| compound | space group | theory | result |
|---|---|---|---|
| Sc₈PtZn₂ | C2/m, no. 12 | r2SCAN | plasma frequency 1.88 eV; rms Fermi velocity 1.87 ×10⁵ m/s; resistivity times mean free path 27.7 ×10⁻¹⁶ Ω m²; lowest plasma frequency 1.71 eV; highest plasma frequency 2.15 eV; resistivity times mean free path along best axis 22.5 ×10⁻¹⁶ Ω m² |
| K₂TlInTe₄ | I4̄2m, no. 121 | r2SCAN+rVV10 | field gradient Vzz (In) -1.84 ×10²¹ V/m²; field gradient's asymmetry (In) 0.00; quadrupole coupling size (In) 34.4 MHz; highest NQR line (In) 5.73 MHz; field gradient Vzz (Te) -42.0 ×10²¹ V/m²; field gradient's asymmetry (Te) 0.40 |
| LiSr₂Pt₄Ge₃ | P4̄m2, no. 115 | r2SCAN | reflectance (450 nm) 40 %; reflectance (550 nm) 48 %; reflectance (633 nm) 54 %; reflectance (650 nm) 55 % |
| Mg₂FeTeO₆ | P1, no. 1 | r2SCAN+U | elastic constant (C24) -7.1 GPa; elastic constant (C25) 4.7 GPa; elastic constant (C26) -2.6 GPa; elastic constant (C34) -1.2 GPa; elastic constant (C35) 6.6 GPa; elastic constant (C36) -3.6 GPa |
| Ba₂Pd₄Sn₃ | Cmce, no. 64 | r2SCAN | field gradient Vzz (Ba) 6.22 ×10²¹ V/m²; field gradient's asymmetry (Ba) 0.79; quadrupole coupling size (Ba) 35.5 MHz; highest NQR line (Ba) 19.5 MHz |
| Ba₃V₂N₄ | Imma, no. 74 | HSE06 | calculated band gap 0.00 eV |
| CaLaNS | R3m | HSE06 | calculated band gap 2.89 eV |
| Sc4Cu3Ga16 | P4/mmm | r2SCAN | colour CIELAB (L*) 85; colour CIELAB (a*) -1; colour CIELAB (b*) 0.00; colour CIELAB (C*) 1 |